Computed values

Within vdW-DF2, ZrCl4 adsorbed on bare Cu(100) (coverage 0.99 per nm², intact) is found to have a shortest Zr_ads–Cu_surf bond distance of 2.58 angstrom.